{"formula": "Cl-terminated Si(100)-(2×1) (one Cl per dimer atom)", "case": "surface Cl atom (bonded to Ga of the adsorbate; 3.0 Å above the adsorbate-free surface's top heavy atom) beside reacted GaEt3 (split into C4H10ClGa (with Cl from the slab, with no bond to the surface) and C2H5 (on Si)), adsorbed at an areal density of 0.85/nm²", "xc": "HSE06 ΔSCF on r2SCAN+rVV10 geometries", "remark": "its lab check passed, but had no case like this; other products may be lower", "Cl 2p3/2 core-electron binding energy (CEBE) from the adsorbate-free substrate's vacuum level on a scale anchored to one measured line [eV]": 203.51}
{"formula": "bare Ru(0001) surface", "case": "Cl atom (in ClTi; bonded to Ti) of the adsorbed product of the step TiCl2* → TiCl* + Cl* (earlier: TiCl4 dissociates at its bond to Cl, then the fragment gives Cl to the face), adsorbed at an areal density of 0.99/nm²", "xc": "PBEsol ΔSCF on r2SCAN+rVV10 geometries", "remark": "its lab check passed, but had no case like this; the product may have lower forms; a charge-transfer final state, so the main line may lie higher", "binding energy of the Cl 2p3/2 photoemission line (zero at the Fermi level, calibrated using one measured line) [eV]": 197.96}
{"formula": "α-cristobalite SiO2(101) with 4.9 single silanols per nm²", "case": "Cl atom (in C10H10ClHf; bonded to Hf; accepting 2 H bonds from O) of the adsorbed product of the step O-H* + HfCp2Cl2 → O-Hf(C5H5)2Cl* + HCl, coverage 0.61 per nm²", "xc": "PBEsol ΔSCF on r2SCAN+rVV10 geometries", "remark": "its lab check passed, but had no case like this; the product may have lower forms", "Cl 2p3/2 core-electron binding energy (CEBE) from the adsorbate-free substrate's vacuum level on a scale anchored to one measured line [eV]": 204.87}
{"formula": "clean (0001)-oriented α-Al2O3 surface", "case": "Cl atom (bonded to Ti, and to Al of the surface; Cl-Ti 2.47 Å, Cl-surface Al 2.27 Å) of intact adsorbed TiCl4, adsorbed at an areal density of 0.73/nm²", "xc": "HSE06 ΔSCF on r2SCAN+rVV10 geometries", "remark": "its lab check passed, but had no case like this; partly dissociated, with a bond stretched by over 18%", "Cl 2p3/2 core-electron binding energy (CEBE) from the adsorbate-free substrate's vacuum level on a scale anchored to one measured line [eV]": 204.89}
{"formula": "bare Ir(111) surface", "case": "Cl atom (bonded to 3 Ir of the surface; one of 2 alike) of reacted PCl3 (split into ClP (on Ir) and 2 × Cl (on Ir)), adsorbed at an areal density of 0.98/nm²", "xc": "r2SCAN ΔSCF on r2SCAN+rVV10 geometries", "remark": "its lab check passed, but had no case like this; other products may be lower", "binding energy of the Cl 2p3/2 photoemission line (zero at the Fermi level, calibrated using one measured line) [eV]": 198.62}
{"formula": "Mo(110) with half a monolayer of O adsorbed at three-fold hollows in a (2×1) pattern", "case": "Cl atom (in Cl3MoO; bonded to Mo, and to Mo of the surface; one of 2 alike) of reacted MoOCl4 (split into Cl3MoO (on Mo and O) and Cl (on Mo)), adsorbed at an areal density of 0.89/nm²", "xc": "r2SCAN ΔSCF on r2SCAN+rVV10 geometries", "remark": "its lab check passed, but had no case like this; other products may be lower", "binding energy of the Cl 2p3/2 photoemission line (zero at the Fermi level, calibrated using one measured line) [eV]": 198.56}